Computed values

Within r2SCAN+rVV10, a Ru interstitial in rock-salt PbSe (Fm-3m) (remark: this charge state isn't settled) is found to have a distance from the Ru atom to its nearest neighbour, Se (charge +3) of 2.50 Å, a distance from the Ru atom to its nearest neighbour, Se (charge +2) of 2.54 Å and a distance from the Ru atom to its nearest neighbour, Se (charge +1) of 2.54 Å.